Y₃Au₂In in #123
functional: HSE
electronic density of states near the Fermi level (within about 0.2 eV): 0.459 states/eV per atom
Hill-averaged shear modulus G_H: 35.60 GPa
Hill-averaged Young's modulus: 92.38 GPa
c11: 119.6 GPa
c12: 43.70 GPa
c13: 63.87 GPa

LuNi₂B₂C in #139, [001] axis strained uniaxially by +0.5%
functional: DFT-LDA
electronic density of states near the Fermi level (within about 0.2 eV): 0.495 states/eV per atom
energy difference ΔE with respect to the unstrained lattice: 0.146 meV atom⁻¹
uniaxial stress σ (positive in tension): 1.314 GPa

PdNiGe in P4/nmm, +0.5% uniaxial strain along [001]
functional: r2SCAN+rVV10
electronic density of states near the Fermi level (within about 0.2 eV): 0.161 states/eV per atom
energy difference ΔE with respect to the unstrained lattice: 0.238 meV atom⁻¹
uniaxial stress σ (positive in tension): 1.078 GPa

Ba₂CdCu in #160
functional: HISS
electronic density of states near the Fermi level (within about 0.2 eV): 0.767 states/eV per atom
average v_F: 4.236 10⁵ m/s